With HISS, we obtain for a Ga dangling bond (backed by two As and one O) with Mg in place of the Ga near the interface of Al2O3 on cation-terminated In0.5Ga0.5As(001) (0.4 Å inside In0.5Ga0.5As from interface 1, the cation-terminated top In0.5Ga0.5As (001) surface capped by Al2O3) (remark: one site in one model; a hybrid's energy for a metal is a doubtful reference; not checked against measurements) a passivation reaction energy (negative if exothermic) exchanging atoms with hcp Mg and α-Ga (Fermi level at mid-gap of In0.5Ga0.5As) of -1.56 eV.